DFT results

Formula  Case  Method  Remark  Result
amorphous SiO2 with 4.1 OH per nm²  H2O adsorbed on a full inhibitor layer of ethanol (bound by EtOH + OH* → C2H5O* + H2O; 3.4 per nm²), 1.45 nm² cell, gas at 10 Pa  transition-state theory on optB88-vdW//r2SCAN+rVV10  r2SCAN+rVV10 missed its lab check on layers' densities and losses; one patch of a glass that a learned potential made; the slab has a lower form  log10 θeq of the intact molecule at 250 °C, neglecting reactions -6.9
bare (110) face of tungsten  MoCl5 adsorbed on a full inhibitor layer of 3-hexyne (bound by hexyne → C6H9* + ½ H2; 3.4 per nm²), 1.48 nm² cell, gas at 10 Pa  transition-state theory on r2SCAN+rVV10  not checked against measurements; each molecule is taken to wait as the bound ion; the adsorbed precursor is ionized, so this holds only at about one per cell; with estimated vibrations  log10 θeq of the intact molecule at 400 °C, neglecting reactions -2.2
bare (110) face of molybdenum  MoO2Cl2 adsorbed on a full inhibitor layer of thiophene (bound by thiophene → C4H4S*; 2.6 per nm²), less one molecule per cell,, 1.54 nm² cell, gas at 10 Pa  transition-state theory on optB88-vdW//r2SCAN+rVV10  not checked against measurements; with estimated vibrations  log10 θeq of the intact molecule at 400 °C, neglecting reactions 0.0
hydroxylated m-ZrO2(-111), bridging OH coverage 4.5 nm⁻²  bis(2,4-dimethylpentadienyl)ruthenium adsorbed, 1.33 nm² cell, gas at 10 Pa  transition-state theory on HSE06-D3(BJ)//r2SCAN+rVV10  not checked against measurements  log10 θeq of the intact molecule at 250 °C, neglecting reactions -1.9
amorphous Si3N4 with 4.3 NH2 and 4.3 NH per nm²  tetrakis(ethylmethylamido)hafnium adsorbed on a full inhibitor layer of acetylacetone (enol) (bound by Hacac + NH2* → C5H7O2* + NH3; 3.4 per nm²), less one molecule per cell,, 1.16 nm² cell, gas at 10 Pa  transition-state theory on HSE06-D3(BJ)//r2SCAN+rVV10  not checked against measurements; crowded by its periodic images; one patch of a glass that a learned potential made; the slab has a lower form; with estimated vibrations  log10 θeq of the intact molecule at 250 °C, neglecting reactions -8.2
amorphous Al2O3 with 7.2 OH per nm²  H2 adsorbed on a full inhibitor layer of aniline (bound by aniline + OH* → C6H6N* + H2O; 4.5 per nm²), 1.11 nm² cell, gas at 10 Pa  transition-state theory on optB88-vdW//r2SCAN+rVV10  r2SCAN+rVV10 missed its lab check on layers' densities and losses; one patch of a glass that a learned potential made; the slab has a lower form  log10 θeq of the intact molecule at 250 °C, neglecting reactions -8.7
non-crystalline HfO2 with 6.7 surface OH groups per square nanometer  (cyclopentadienyl)tris(dimethylamido)hafnium adsorbed on a full inhibitor layer of butylphosphonic acid (bound by BuPO3H2 + OH* → PC4H10O3* + H2O; 3.3 per nm²), 1.19 nm² cell, gas at 10 Pa  transition-state theory on ωB97M-V//r2SCAN+rVV10  not checked against measurements; one patch of a glass that a learned potential made; with estimated vibrations  log10 θeq of the intact molecule at 250 °C, neglecting reactions -6.7
pristine TiN(100)  bis(tert-butylimido)bis(dimethylamido)molybdenum adsorbed on a full inhibitor layer of aniline (bound by aniline → C6H6N* + ½ H2; 4.5 per nm²), 1.78 nm² cell, gas at 10 Pa  transition-state theory on optB88-vdW//r2SCAN+rVV10  not checked against measurements; its electronic state is in doubt; with estimated vibrations  log10 θeq of the intact molecule at 250 °C, neglecting reactions -7.6
bare (111) face of copper  tetrakis(ethylmethylamido)hafnium adsorbed on a full inhibitor layer of acetic acid (bound by AcOH → C2H3O2* + ½ H2; 6.7 per nm²), less one molecule per cell,, 1.48 nm² cell, gas at 10 Pa  transition-state theory on optB88-vdW//r2SCAN+rVV10  not checked against measurements; with estimated vibrations  log10 θeq of the intact molecule at 250 °C, neglecting reactions -8.0
bare (0001) face of ruthenium  tetrakis(dimethylamido)hafnium adsorbed on a full inhibitor layer of butylamine (bound by BuNH2 → C4H10N* + ½ H2; 2.5 per nm²), less one molecule per cell,, 1.57 nm² cell, gas at 10 Pa  transition-state theory on rev-vdW-DF2//r2SCAN+rVV10  not checked against measurements; with estimated vibrations  log10 θeq of the intact molecule at 250 °C, neglecting reactions -6.2